First-principles data

silicon (100)-(2×1) with a single hydrogen on each dimer atom, after adsorbing 3.4 HCl per square nanometre, A = 1.18 nm² per surface cell by r²SCAN+rVV10 (remark: a rebuilt layer, which a real surface needn't reach; from a provisional projection) -> arithmetic mean of the Cl-Si ICOHP over added Cl atoms bonded to 1 Si -7.18 eV, average covalent bond order ICOBI between Cl and Si for newly added Cl bonded to 1 Si 0.88